Calculated properties

unsupported 3-cation-layer ZrO2 (110) slab cleaved from the centrosymmetric orthorhombic Pbcn phase, indices defined for lattice constants 5.0, 5.6, 5.2 Å, nothing adsorbed / HSE06 on r²SCAN+rVV10 geometries (remark: not checked against measurements; the Pbcn crystal isn't quite a minimum; it may have no barrier to the lower form; only metastable; the k-mesh can miss a band edge) / electron affinity from the bulk CBM, averaged over both surfaces 1.11 eV
amorphous InGaZnO4 of low density (4.75 g/cm³), H atom (neighbours Zn at 1.74 Å (which has 3 O); nearest O at 2.33 and 2.54 Å) with the most spin in its sphere at interstitial H (charge 0; as H on metal; nearest metals Zn at 1.7 Å, In at 2.6 Å, In at 2.8 Å, In at 3.0 Å and Ga at 3.2 Å) / HSE06 on r²SCAN geometries (remark: a learned potential made the glass; the structure isn't a minimum in HSE06; this form is never the stable one in HSE06) / s contribution to the local spin moment in the PAW sphere 0.287 electrons
c-BN, chromium on the boron site (Cr_B), +1 charge state with 2 unpaired e⁻ / r²SCAN / off-center displacement of Cr 0.00 Å
the reaction CH3CH2CH2* → CH3CHCH2* + H* on Al-terminated Al3Ti(110) / harmonic transition-state theory on RPBE//rev-vdW-DF2 / 200 °C forward rate constant, log10(k/s⁻¹) 0.4 / 300 °C forward rate constant, log10(k/s⁻¹) 2.6 / 400 °C forward rate constant, log10(k/s⁻¹) 4.1 / base-10 logarithm of the per-site reverse rate constant in s⁻¹ at 300 °C and unit coverages 10.2
methylated amorphous SiO2 with 2.8 Si-CH3/nm² and 1.4 OH/nm² (model of SiOCH), reaction O-[C5H15N2Si]* + Ru(EtCp)2 → O-Ru(EtCp)* + [C5H15N2Si]EtCp (Ru(EtCp)2 = bis(ethylcyclopentadienyl)ruthenium) at a full inhibitor layer of tris(dimethylamino)(methyl)silane (bound by SiMe(NMe2)3 + H* → SiC5H15N2* + C2H7N; 0.7 per nm²), 1.45 nm² supercell, gas pressure 10 Pa / transition-state theory on r²SCAN+rVV10 (remark: not checked against measurements; from a constrained structure, not a true saddle; one patch of a glass that a learned potential made; the final products' energy is unknown; the slab may have a lower form; with estimated vibrations) / log10 of the site-normalised net rate (s⁻¹) at 150 °C, parallel reactions not considered -43.0 / log10 of the site-normalised net rate (s⁻¹) at 250 °C, parallel reactions not considered -35.0 / log10 of the site-normalised net rate (s⁻¹) at 350 °C, parallel reactions not considered -29.6
polar orthorhombic (Pca21) Hf0.5Zr0.5O2 with Si on 6.25% of the cation sites and uncompensated vacancies on 3.12% of the O sites, stress-free, one quasi-random Hf15Zr15Si2O62 cell / GGA-PBEsol (remark: not checked against measurements; the polar phase is strongly distorted; uncertain, as one strain is very soft) / B_VRH 188 GPa / isotropic aggregate shear modulus, (G_V + G_R)/2 76 GPa
gas-phase dissociative electron attachment e⁻ + PCl2(OiPr) → PCl2⁻ + OiPr / CCSD(T)//ωB97X-D3(BJ) (remark: not checked against measurements) / minimum energy thermochemically required for the reaction at 0 K 2.28 eV
gaseous Htriaz, name: 1,3-diisopropyltriazene / PBE0-D3(BJ)//ωB97X-D3(BJ) / vertical ionization potential 8.37 eV
ZrO2 (polar orthorhombic Pca2₁) doped with Sc on 6.25% of the cation sublattice and charge-balanced by vacancies on 1.56% of O sites, (111) thin film under +2% biaxial strain, one quasirandom Zr30Sc2O63 supercell / r²SCAN (remark: not checked against measurements) / computed band gap E_g (counting any defect levels) 3.9 eV
N dopant at the O site of amorphous In-Ga-O with cation ratio In:Ga = 1:5, Ga–O bond distances of 1.84, 1.84 and 1.92 Å at this oxygen site before the defect is introduced / r²SCAN (remark: a learned potential made the glass; not checked against measurements, and a related check on crystals missed; a single hole may be bound too weakly; one site in one model; includes a lasting rearrangement of the glass) / (1+/0) donor level below the conduction band 0.85 eV / (1+/0) donor level above the valence band 1.22 eV
reaction cyclo[CH(Si)CHCHCHCH]* → (Cp)* + Si* on Co/Si-terminated CoSi(100) / harmonic transition-state theory on rev-vdW-DF2 (remark: this method missed its lab check on barriers) / 200 °C forward rate constant, log10(k/s⁻¹) 9.9 / 300 °C forward rate constant, log10(k/s⁻¹) 10.6 / 400 °C forward rate constant, log10(k/s⁻¹) 11.0 / base-10 logarithm of the per-site reverse rate constant in s⁻¹ at 300 °C and unit coverages 9.7
free-standing Hf0.5Zr0.5O2 slab (parent phase: tetragonal P42/nmc, orientation: (101), cation layers: 5), indices in the a, b, c = 3.6, 3.6, 5.2 Å setting, Hf/Zr alternating plane by plane, adsorbate-free / r²SCAN+rVV10 (remark: not checked against measurements) / eff. coordination no., cation layer 1 from the surface, avg. of both faces 6.1 / eff. coordination no., cation layer 2 from the surface, avg. of both faces 7.0 / eff. coordination no., cation layer 3 from the surface, avg. of both faces 6.9
Sn_Nb defect 0.7 Å beneath the Si-terminated (10-12) surface of NbSi2, Sn shifts off the site during geometry optimization / BEEF-vdW on rescaled rev-vdW-DF2 geometries (remark: the same calculation in rev-vdW-DF2 missed its lab check on pure metals) / ΔE_sub for host + α-Sn(s) → Sn-substituted host + Nb(s) 1.45 eV / impurity segregation energy, E(this site) − E(same site type 4.1 Å deep) -3.27 eV
the reaction SiH4* → SiH3* + H* on Si-terminated tetragonal MoSi2(112) / harmonic transition-state theory on r²SCAN+rVV10//rev-vdW-DF2 (remark: the same calculation in rev-vdW-DF2 missed its lab check on barriers) / 200 °C forward rate constant, log10(k/s⁻¹) 7.2 / 300 °C forward rate constant, log10(k/s⁻¹) 7.8 / 400 °C forward rate constant, log10(k/s⁻¹) 8.3 / base-10 logarithm of the per-site reverse rate constant in s⁻¹ at 300 °C and unit coverages -1.9 / log10 of the reactive uptake coefficient per gas-surface collision at T = 300 °C -3.9
transition state of the gas-phase silylation Ir(acac)(CO)2 + SiH4 → Ir(SiH3)(CO)2 + Hacac, singlet path, step 1 of 2; Hacac: acetylacetone (enol), acac: acetylacetonate / ωB97X-D3(BJ) / H–O distance (bond formed in the reaction) 2.47 Å / Mayer bond order (MBO) of the H–O bond created during the reaction 0.00
RuAl in #221, Hf occupying the Ru site at the (110) glide plane, sheared to the top of the [001] slip barrier, / r²SCAN (remark: this method probably overstates the magnetism) / magnetic moment of Hf at the site nearest the fault plane 0.01 μB / local magnetic moment on Hf in the bulk-like region away from the fault 0.00 μB
the gas-phase reaction Sb(OMe)3 → SbH(OMe)2 + HCHO / transition-state theory on r²SCAN-D4//PBE0-D3(BJ) (remark: not checked against measurements) / log10 k∞ (s⁻¹) at 200 °C -6.5 / log10 k∞ (s⁻¹) at 300 °C -3.1 / log10 k∞ (s⁻¹) at 400 °C -0.7
gas-phase reaction SiH2(NHtBu)2 → SiH(NHtBu) + tBuNH2 / transition-state theory on r²SCAN-D4//PBE0-D3(BJ) (remark: not checked against measurements) / log10 k∞ (s⁻¹) at 200 °C -17.0 / log10 k∞ (s⁻¹) at 300 °C -11.6 / log10 k∞ (s⁻¹) at 400 °C -7.9
NaCl-type MgO with 4 Be substituted for Mg per 16 formula units, single quasi-random structure, (111) layer under +2% equibiaxial strain, sp. gr. P1 / r²SCAN+rVV10 (remark: not checked against measurements; for one orientation of the dopants) / O contribution to the valence band maximum 0.97 / O contribution to the conduction band minimum 0.51 / Mg contribution to the conduction band minimum 0.35 / Be contribution to the conduction band minimum 0.14
amorphous indium gallium zinc oxide with an atomic ratio of In:Ga:Zn = 1:3:6, Zn atom (bonded to 5 O; to 4 O without the defect; 2.46 Å from the defect) at interstitial H (charge +1; as a hydroxyl; nearest metals Zn at 2.5 Å, Zn at 2.5 Å, Zn at 2.5 Å, In at 2.6 Å and Zn at 3.1 Å) / r²SCAN (remark: such values missed their lab check; a learned potential made the glass) / ⁶⁷Zn quadrupole coupling constant (C_Q) -10.5 MHz / quadrupolar asymmetry parameter η_Q 0.71
clean C54-TiSi2(001), surface Ti atom (bonded to 7 Si, and to O of the adsorbate; level with the adsorbate-free surface's top heavy atom) beside reacted O3 (split into 3 × O (on Si and Ti)), 0.64 nm⁻² coverage / r²SCAN ΔSCF on r²SCAN+rVV10 geometries (remark: its lab check passed, but had no case like this; the thin slab distorts; the surface is metastable, as it has a lower form; other products may be lower) / E_B(Ti 2p3/2) − E_B(substrate Ti 2p3/2) 0.90 eV / initial-state part of BE(Ti 2p3/2) − BE(substrate Ti 2p3/2) 1.17 eV / core-hole screening contribution to the Ti 2p3/2 BE shift relative to the substrate signal -0.27 eV
amorphous indium gallium zinc oxide with an atomic ratio of In:Ga:Zn = 2:3:1, In atom (neighbours O at 2.06, 2.08, 2.18, 2.20 and 2.37 Å; nearest metal Zn at 3.25 Å; 4.43 Å from the defect) at an O vacancy (charge +1; the missing O was bonded to 2 In and 2 Ga; nearest metals Ga at 1.8 Å, Ga at 2.1 Å, In at 2.2 Å, In at 2.5 Å and Zn at 3.3 Å) / LAK on r²SCAN geometries (remark: not checked against measurements; a learned potential made the glass; the isotropic part lacks core polarization; this form is never the stable one in HSE06) / isotropic hyperfine parameter a for In-115 104 MHz / principal value of A(¹¹⁵In) with the smallest magnitude 99.0 MHz / principal hyperfine parameter A_ii of ¹¹⁵In (second largest in magnitude) 100 MHz / ¹¹⁵In HFCC (largest-magnitude principal component) 112 MHz
zinc-blende Si0.5Ge0.5 in #216, migration of the zirconium interstitial, an ordered alloy, path: the lowest for long-range travel, charge +1 / r²SCAN (remark: a change of spin could lower the barrier; not checked against measurements) / energy barrier to migration with the cell volume changed hydrostatically by -1.5% 2.403 eV / energy barrier to migration with the cell volume changed hydrostatically by +1.5% 2.243 eV / migration energy at -2% biaxial strain in the (001) plane for the most favorable orientation 2.397 eV / migration energy at +2% biaxial strain in the (001) plane for the most favorable orientation 2.086 eV / lowest migration barrier over all orientations with uniaxial stress along [110] giving -1% strain 2.293 eV / lowest migration barrier over all orientations with uniaxial stress along [110] giving +1% strain 2.230 eV
bare TiO2 anatase (101), etch step HF(g) → F (on 1 Ti) + H (on 1 O) (HF splitting its H-F bond, starting over Ti and O), surface unit cell of 1.16 nm² / HSE06-D3(BJ)//r²SCAN+rVV10 (remark: not checked against measurements) / ΔE_ads before reaction (negative if bound) -0.56 eV / energy of reaction, separated reactants to product -1.08 eV